DFT results

KBiHf₂O₆ in P4/mmm, no. 123 by HSE03 → calculated band gap 3.24 eV
Cs₂Zn₃GeAs₄ in C222, no. 21, same cell size and shape as Rb₂Zn₃GeAs₄ by GGA-PBEsol → density of states within about 0.2 eV of the Fermi level 0.119 states/eV per atom
K2WCl6 in Fm-3m, +0.5% biaxial strain in the (001) plane by r2SCAN meta-GGA → density of states within about 0.2 eV of the Fermi level 1.157 states/eV per atom, energy relative to the unstrained cell 0.063 meV/atom, mean in-plane stress, positive in tension 0.111 GPa
Ag4SrP2 in R-3m by MACE-MPA-0 (machine-learned potential) → lowest optical phonon at the zone centre (negative if imaginary) 58.03 cm⁻¹
NbSiC₂ in P6₃mc, no. 186, under 10 GPa pressure by optB88-vdW → volume 12.0 Å³/atom
TiPd₅ in F-43m, no. 216 by GGA-PBE → density of states within about 0.2 eV of the Fermi level 0.783 states/eV per atom
corundum-type gallium oxide, -2% axial strain in the [0001] direction by DFT-LDA → hole mass (harmonic mean over directions) 1.436 m_e, energy relative to the unstrained cell 3.492 meV/atom, uniaxial stress, positive in tension -5.843 GPa
PbSnSSe in Amm2, no. 38, -2% axial strain in the [100] direction by rev-vdW-DF2 → energy relative to the unstrained cell 1.850 meV/atom, uniaxial stress, positive in tension -1.099 GPa
La₄Se₃S in Pm-3m, no. 221 by PET-OMat-S (machine-learned potential) → shear modulus (Hill average) 25.53 GPa, Young's modulus (Hill average) 67.99 GPa, elastic constant C11 164.0 GPa, elastic constant C12 19.03 GPa, elastic constant C44 10.40 GPa
PdNi₂ in P-3m1, no. 164 by EAM (force field) → volume 12.5 Å³/atom
SnPbGe₂ in R3m, no. 160, +1% [0001] uniaxial strain, lateral dimensions fixed by revPBE → density of states within about 0.2 eV of the Fermi level 0.117 states/eV per atom
WTaGe₂Si₂ in P4mm, no. 99 by PET-MAD-S 1.6 (machine-learned potential) → elastic constant C44 169.2 GPa, Poisson's ratio (Hill average) 0.167, longitudinal speed of sound in a polycrystal 5.785 km/s, transverse speed of sound in a polycrystal 3.658 km/s, elastic Debye temperature 490.1 K